Simulation summary

According to HSE06, an In vacancy near the heterointerface of In₀.₅Ga₀.₅As grown pseudomorphically on InP(001) (5.1 Å deep in In₀.₅Ga₀.₅As, measured from interface 1, 4-fold coordinated by As) (remark: one site in one model; this method missed its lab check) has a 75As isotropic hyperfine interaction at the main spin-bearing atom, charge state -1 of 170.1 MHz.
At the HSE06 level, As substituting for the Si atom at a dangling-bond site (three C back bonds) near the interface between SiO₂ and the polar faces of 4H-SiC (0.8 Å into the 4H-SiC from its (0001) silicon-face interface with SiO₂ (interface 1)) (remark: one site in one model; this method missed its lab check) shows a 75As isotropic hyperfine interaction at the main spin-bearing atom, charge state +1 of 1043.7 MHz.
According to HSE06, interstitial hydrogen close to the interface between pseudomorphic In₀.₅Ga₀.₅P and GaAs(001) (z = 7.1 Å into GaAs from interface 1, at charge +1 1 As and 1 Ga neighbours, at charge -1 1 Ga neighbours) (remark: one site in one model; this method missed its lab check) has a 75As isotropic hyperfine interaction at the main spin-bearing atom, charge state 0 of 306.8 MHz.
At the HSE06 level, an As dangling bond (backed by two Ga and one In) with S in place of the As near the interface of Al2O3 on In0.5Ga0.5As(110) (depth 0.6 Å in In₀.₅Ga₀.₅As from interface 1, upper In₀.₅Ga₀.₅As(110)/Al₂O₃ interface) (remark: one site in one model; this method missed its lab check) shows a 75As isotropic hyperfine interaction at the main spin-bearing atom, charge state +1 of 31.1 MHz.